Computed values

- Sc$_{6}$Ru$_{5}$Cu (space group Immm, No. 71): r2SCAN meta-GGA scandium 3d density of states at the Fermi energy per eV per scandium atom 0.47, ruthenium 4d density of states at the Fermi energy per eV per ruthenium atom 0.37, copper 3d density of states at the Fermi energy per eV per copper atom 0.073